1. ordered Hf1.5Zr0.5Sn (space group P-4m2, no. 115), (001) plane strained biaxially by -1.5%: PET-OMat-S (machine-learned potential) strain-induced change in total energy 2.316 meV atom⁻¹, average in-plane stress (tensile positive) -1.131 GPa
2. Cs2MgH4 (space group I4/mmm, no. 139), (100) plane strained biaxially by -2.4%: DFT (PBEsol) strain-induced change in total energy 2.744 meV atom⁻¹, average in-plane stress (tensile positive) -1.037 GPa